Calculated properties

Formula; Symmetry; Theory; Density [g/cm³]; Energy above competing phases [meV/atom]; Cohesive energy [eV/atom]
BiKO2; C2/c, No. 15; r2SCAN meta-GGA; 6.08; -42; 3.70